Calculated properties

Cd3BeS4 (P-43m) by r²SCAN+rVV10 → theoretical density 4.51 g/cm3, energy above the convex hull of competing phases 46 meV per atom, cohesive energy 3.36 eV per atom
VCuAl2 (P4/mmm) by r²SCAN+rVV10 → theoretical density 5.18 g/cm3, energy above the convex hull of competing phases -10 meV per atom, cohesive energy 4.44 eV per atom, electronic density of states at the Fermi level N(E_F) 0.33 per eV per atom